First-principles data

Calculations on the (100) facet of Ag2GeMgO4 (I-4) (O-terminated, with O and Ag2MgGe beneath) with DFT-r2SCAN yield a filled surface states above valence top of 0.41 eV and a tensile surface stress averaged over directions of 0.4 N/m.
With r2SCAN+rVV10, we obtain for the (001) facet of S4SnSr3 (I4/mmm) (SrSnS2-terminated, with Sr2S2 beneath and, on the other side, Sr2S2-terminated, with SrSnS2 beneath) a filled surface states above valence top of 0.25 eV and a mean tensile surface stress averaged over directions of 0.7 N/m.
Calculations on the (110) surface of rock-salt YN (Fm-3m) (ending in YN over YN) with DFT-r2SCAN yield a filled surface states above valence top of 0.32 eV and a tensile surface stress averaged over directions of 0.9 N/m.
Calculations on the (010) surface of Ba5Ir2O10 (C2221) (ending in Ba (out of Ba3Ir2) over O, 4 O, Ba2Ir2 (out of Ba3Ir2) and 2 O) with DFT-r2SCAN yield a filled surface states above valence top of 0.14 eV and a tensile surface stress averaged over directions of 0.3 N/m.
Calculations on the (110) surface of Co2(OH)3Cl (C2/m) (ending in half a plane of Co over H) with r2SCAN+U yield a filled surface states above valence top of 0.12 eV, an empty surface states below conduction bottom of 0.80 eV and a tensile surface stress averaged over directions of 0.3 N/m.
With r2SCAN+U, we obtain for the (0001) facet of rosiaite-type MnO6Sb2 (terminated by half a layer of Mn, with 3 O beneath) a filled surface states above valence top of 0.16 eV and a tensile surface stress averaged over directions of -2.1 N/m.
With r2SCAN+U, we obtain for the (311) facet of Co2F7K3 (C2) (KF-terminated, with Co and 2 F beneath) a filled surface states above valence top of 0.16 eV, an empty surface states below conduction bottom of 0.16 eV and a tensile surface stress averaged over directions of 0.2 N/m.
Calculations on the (131) facet of Mg5NiO6 (C2/m) (Mg5NiO6-terminated, with Mg5NiO6 beneath) with r2SCAN+U yield a filled surface states above valence top of 0.24 eV, an empty surface states below conduction bottom of 0.79 eV and a tensile surface stress averaged over directions of 3.5 N/m.
Calculations on the (100) facet of Bi2O5Ti (Cmc21) (O-terminated, with Bi, O and TiO beneath) with DFT-r2SCAN yield a filled surface states above valence top of 0.23 eV and a tensile surface stress averaged over directions of 0.1 N/m.
Calculations on the (110) facet of F6MnTi (Fm-3m) (terminated by 2 F, with MnTiF2 beneath) with r2SCAN+U yield a filled surface states above valence top of 0.21 eV, an empty surface states below conduction bottom of 0.23 eV and a tensile surface stress averaged over directions of 0.5 N/m.
Calculations on the (100) facet of AgHfO5P (C2/c) (O-terminated, with O and AgHfOP beneath) with DFT-r2SCAN yield a filled surface states above valence top of 0.23 eV and a tensile surface stress averaged over directions of 2.0 N/m.
With DFT-r2SCAN, we obtain for the (11-1) surface of ZrTiO4 (P2/c) (ending in 2 O over O) a filled surface states above valence top of 0.21 eV and a tensile surface stress averaged over directions of 3.3 N/m.
With DFT-r2SCAN, we obtain for the (22-1) surface of LiTa3O8 (C2/c) (ending in O over O, 2 O, O, O and LiTa3) a filled surface states above valence top of 0.45 eV and a tensile surface stress averaged over directions of 1.2 N/m.
Calculations on the (010) facet of Ba2InTe5Y (Cmc21) (Te-terminated, with Te beneath) with r2SCAN+rVV10 yield a filled surface states above valence top of 0.53 eV and a tensile surface stress averaged over directions of 0.3 N/m.
Calculations on the (01-12) surface of delafossite CuAlO2 (R-3m) (ending in O over CuAl) with DFT-r2SCAN yield a filled surface states above valence top of 0.26 eV and a tensile surface stress averaged over directions of 1.5 N/m.
With DFT-r2SCAN, we obtain for the (110) facet of scheelite-type GeO4Zr (O-terminated, with O and ZrGe beneath) a filled surface states above valence top of 1.01 eV and a tensile surface stress averaged over directions of -0.4 N/m.